{"formula": "ScMn2Tl3Te6", "sg": "C2/m, No. 12", "xc": "r²SCAN+rVV10", "main component Vzz of the EFG tensor at Mn [×10²¹ V/m²]": 0.32, "EFG asymmetry (Mn)": 0.15, "Mn quadrupolar coupling magnitude [MHz]": 2.55, "highest-frequency Mn NQR line [MHz]": 0.762, "main component Vzz of the EFG tensor at Sc [×10²¹ V/m²]": -0.45, "EFG asymmetry (Sc)": 0.56}
{"formula": "Fe5NbZr4", "sg": "P4/mmm, No. 123", "xc": "r2SCAN meta-GGA", "average Bader volume per Zr atom [Å^3]": 14.3, "average Bader volume per Nb atom [Å^3]": 15.1, "average Bader volume per Fe atom [Å^3]": 17.1}
{"formula": "CoI2·2H2O", "sg": "P-1", "xc": "r²SCAN+U+rVV10", "magnetic moment per atom [Bohr magnetons per atom]": 0.00}
{"formula": "Pd3ZnAl2", "sg": "P4/mmm", "xc": "r2SCAN meta-GGA", "4d orbital population per Pd atom (occupied states)": 9.4, "palladium 4d band centre (filled states only, Fermi level at zero) [eV]": -3.89, "3d orbital population per Zn atom (occupied states)": 10, "zinc 3d band centre (filled states only, Fermi level at zero) [eV]": -7.59, "3p orbital population per Al atom (occupied states)": 2.3, "aluminum 3p band centre (filled states only, Fermi level at zero) [eV]": -4.28}
{"formula": "In3SnBi2", "sg": "C2/c", "xc": "r²SCAN+rVV10", "main component Vzz of the EFG tensor at Sn [×10²¹ V/m²]": -10.1, "EFG asymmetry (Sn)": 0.05, "main component Vzz of the EFG tensor at Bi [×10²¹ V/m²]": -21.9, "EFG asymmetry (Bi)": 0.80, "Bi quadrupolar coupling magnitude [MHz]": 223, "highest-frequency Bi NQR line [MHz]": 35.2}
{"formula": "LiNH3At", "sg": "P21, No. 4", "xc": "r²SCAN+SOC", "magnitude of the valence-band spin splitting [meV]": 2, "k-linear spin-splitting coefficient of the valence band [eV Å]": 0.11, "energy separation of the spin-split conduction bands [meV]": 0.00}
{"formula": "Pt5MoV4", "sg": "P4/mmm, No. 123", "xc": "r2SCAN meta-GGA", "magnetic moment per atom [Bohr magnetons per atom]": 0.00}
{"formula": "Ac3SbS6", "sg": "Cmc21, No. 36", "xc": "r²SCAN+rVV10", "heat of formation [eV per atom]": -1.96}
{"formula": "Cu5AlSi2", "sg": "Pbam", "xc": "r2SCAN meta-GGA", "volume per atom [Å³ per atom]": 12.2}
{"formula": "CoTiZr", "sg": "P21/m, No. 11", "xc": "r2SCAN meta-GGA", "heat of formation [eV per atom]": -0.12}
{"formula": "Ag2La2O2TeS", "sg": "P4mm, No. 99", "xc": "r²SCAN shifted to the HSE06 gap", "calculated excess of the optical onset over the energy gap [eV]": 0.11, "direct absorption onset at α = 10 μm⁻¹ [eV]": 3.46, "direct-transition absorption coefficient α(589 nm) [per μm]": 1.1, "ideal solar cell efficiency for a 0.5 μm thick absorber with direct absorption only [%]": 19.2}
{"formula": "weissbergite (TlSbS2)", "xc": "r²SCAN+rVV10", "6s orbital population per Tl atom (occupied states)": 1.9, "centroid of the occupied Tl 6s PDOS (E_VBM = 0) [eV]": -4.06, "6p orbital population per Tl atom (occupied states)": 1.0, "5s orbital population per Sb atom (occupied states)": 1.8, "centroid of the occupied Sb 5s PDOS (E_VBM = 0) [eV]": -8.37, "5p orbital population per Sb atom (occupied states)": 2.4}
{"formula": "RePuB2", "sg": "Pnma, No. 62", "xc": "r2SCAN meta-GGA", "Fermi-level DOS projected onto Pu 6d orbitals (per eV per Pu atom)": 0.30, "Fermi-level DOS projected onto Pu 5f orbitals (per eV per Pu atom)": 1.78, "Fermi-level DOS projected onto Re 5d orbitals (per eV per Re atom)": 0.60, "Fermi-level DOS projected onto B 2p orbitals (per eV per B atom)": 0.12}
{"formula": "AuPt2PdBa6", "sg": "R3, No. 146", "xc": "r2SCAN meta-GGA", "bulk resistivity times mean free path along the axis where the product is largest [×10⁻¹⁶ Ω m²]": 41.7}
{"formula": "MgNiIn", "sg": "Pnma", "xc": "r2SCAN meta-GGA", "density of states at the Fermi level [per eV per atom]": 0.40}
{"formula": "PdCu3K2F12", "sg": "C2, No. 5", "xc": "HSE06 hybrid DFT", "calculated Eg (direct) [eV]": 3.17}